DFT results

PBE run on L11 PtCu (R-3m), +2% biaxial strain in the (0001) plane finished: mean atomic volume = 14.3 Å³ per atom
LDA run on galena (PbS) (Fm-3m), started as Pmmn finished: θD from the mean sound velocity = 240.0 K; vs experiment: Debye temperature 229 K (from elastic constants)